Computed values

## tetragonal iron monotelluride [P4/nmm, no. 129], 2D sheet, 1L
PBE+D2 results
net magnetic moment μ: 1.08 μB per atom

## Mg5Zn3Se6Te2 [P1]
HSE06@PBE results
computed band-gap energy: 2.59 eV

## In2PAs [R3m], (11-20) surface, 6.3 Å film
DFT (r2SCAN) results
VBM depth below vacuum: 5.28 eV

## rock-salt muriate of potash(001) surface [Fm-3m, no. 225], t_film = 12.5 Å
PBE+D3(BJ) results
E_vac − E_CBM: 1.17 eV
measured: KCl (Fm-3m): electron affinity = 0.38 eV (single crystal, additively coloured crystal with K colloids, 300-450 C, assuming metal work function 2.2 eV, electronic conductivity temperature dependence)

## MoFePt2(110) surface [P4/mmm, no. 123], t_film = 3.8 Å
DFT-PBEsol results
remark: doubtful
spin polarization ratio near the Fermi energy: -23.26 %

## CuSn5O6 [P4mm, no. 99], N-on-O substitution (N_{O}) (site 1 of 3), N doping level: 8.33%
rev-vdW-DF2 results
unit-cell edge length a: 3.833 Å
lattice parameter c: 13.71 Å
average nearest-neighbor distance at the 2-coordinate dopant site: 1.920 Å
relative change in mean atomic volume: -1.972 %

## tantalum metal (Ta) [Im-3m, no. 229], (111) surface plane, t_film = 13.3 Å
DFT (LDA) results
remark: doubtful: it includes the strain energy of another functional's geometry
γ_surf: 3.07 J/m²
measured: Ta (Im-3m): mean surface energy = 2.5 J/m² (solid-vapor, at the melting point)

## SrPd2As2 [P4/mmm, no. 123], In-on-Pd substitution (In_{Pd}), In doping level: 8.33%
DFT-PBE results
electronic density of states near the Fermi level (within about 0.4 eV): 0.364 states/eV per atom